Calculations on KCu₃S₂ in C2/m with GGA-PBEsol yield an average distance between K and its 17 nearest neighbours of 3.478 Å.